r²SCAN predicts that MgRhZn (Imma) has a G-modulus of 57.1 GPa, an E of 148 GPa, a Poisson's ratio σ of 0.30, a D_calc of 6.84 g/cm^3, an incompressibility K of 121 GPa and a universal anisotropic index of 0.34.
r²SCAN predicts that Ti3VRh2 (Cmmm) has a G-modulus of 76.3 GPa, an E of 201 GPa, a Poisson's ratio σ of 0.31, a D_calc of 7.54 g/cm^3, an incompressibility K of 180 GPa and a universal anisotropic index of 0.19.
r²SCAN predicts that SrAu2Al2 (P4/nmm) has a G-modulus of 30.0 GPa, an E of 80.3 GPa, a Poisson's ratio σ of 0.34, a D_calc of 8.37 g/cm^3, an incompressibility K of 82.0 GPa and a universal anisotropic index of 0.43.
r²SCAN predicts that TaNbMn4 (F-43m) has a G-modulus of 94.3 GPa, an E of 220 GPa, a Poisson's ratio σ of 0.17, a D_calc of 9.75 g/cm^3, an incompressibility K of 110 GPa and a universal anisotropic index of 0.00.